Simulation summary

| compound | symmetry | system | functional | remark | substitution energy E_sub [eV] |
|---|---|---|---|---|---|
| MgCd2HgTe4 | Amm2 | In at the Cd position, on 1 of 8 sublattice sites | HSE06 | doubtful: it includes the strain energy of another functional's geometry | 1.12 |
| Ca2Rh4Sn3Sb | C222 | Ga at the Sn position (4-fold site), on 1 of 9 sublattice sites | r²SCAN | - | -0.34 |
| Zr2SnSiTe2 | P-4m2 | Hf at the Zr position, on 1 of 8 sublattice sites | r²SCAN | - | 0.49 |
| HfO2 | P42/nmc | Ce substituting for Hf, 1 in 8 | r²SCAN | doubtful: two programs disagree under PBEsol | 0.81 |
| CaLa2Cu3 | P4/mmm | Hf at the La position, on 1 of 8 sublattice sites | rev-vdW-DF2 | doubtful: it includes the strain energy of another functional's geometry | 0.28 |
| Sc5Pb3 | P63/mcm | Sb at the Pb position, on 1 of 12 sublattice sites | PET-OMAD-S (machine-learned potential) | - | -1.00 |
| U2PdS4 | Fdd2 | Cu at the Pd position, on 1 of 4 sublattice sites | PBEsol | - | 0.64 |
| ScIn2AlN4 | R3m | Ge substituting for Al, 1 in 4 | MACE-MPA-0 (machine-learned potential) | - | 3.31 |
| Ca2RuAgO6 | R3 | Sr at the Ca position (site 1 of 2), on 1 of 14 sublattice sites | r2SCAN+D3(BJ)-ATM | - | 0.17 |
| SiO2 | C2/m | Ge substituting for O (site 8 of 8), 1 in 24 | r²SCAN | - | 7.59 |
| Fe3Pd13 | Amm2 | Cu at the Pd position (site 3 of 7), on 1 of 26 sublattice sites | HSE06 | doubtful: it includes the strain energy of another functional's geometry | 0.11 |
| IrNi2 | I4/mmm | Pt at the Ni position, on 1 of 18 sublattice sites | optPBE-vdW | - | -0.01 |
| Pt5Ni3Ge7Si | Pm | Al at the Ge position (site 7 of 7), on 1 of 21 sublattice sites | HSE06 | - | -0.92 |
| Zr3NbCu2 | P4/mmm | W at the Nb position, on 1 of 4 sublattice sites | HSE06 | doubtful: it includes the strain energy of another functional's geometry | 0.08 |
| chalcopyrite copper indium diselenide | I-42d | Au at the Cu position, on 1 of 8 sublattice sites | r²SCAN | - | 0.78 |
| TaNiSi | R-3m | Al substituting for Si, 1 in 8 | HSE06 | doubtful: it includes the strain energy of another functional's geometry | 0.21 |
| Mo2PtC | P-3m1 | S at the C position, on 1 of 9 sublattice sites | r²SCAN | - | 1.98 |
| IrNiGe2Si2 | R-3m | As at the Ge position, on 1 of 8 sublattice sites | TM | doubtful: it includes the strain energy of another functional's geometry | 0.11 |
| Ga4NP2As | Cm | Te at the P position (site 2 of 2), on 1 of 8 sublattice sites | HSE06 | - | 1.21 |
| Hf3Ge2 | P4/mbm | Co at the Hf position (4-fold site), on 1 of 18 sublattice sites | r2SCAN+rVV10 | doubtful: it includes the strain energy of another functional's geometry | 1.62 |
| SrNi2ZnF8 | Cmmm | O at the F position (next to 2 Ni and 1 Zn), on 1 of 32 sublattice sites | HSE06 | - | 3.13 |
| Ag5InSn | P4/mmm | Ga substituting for Sn, 1 in 4 | optB88-vdW | doubtful: it includes the strain energy of another functional's geometry | -0.11 |
| Mo4SSeTe6 | P1 | Sc at the Mo position (site 2 of 4), on 1 of 16 sublattice sites | rVV10 | doubtful: it relaxed to a cell whose proportions differ from the given one's by over 8% | -1.63 |
| c-silicon | - | Ru at a substitutional site, on 1 of 54 sublattice sites | PET-OMat-S (machine-learned potential) | - | 1.57 |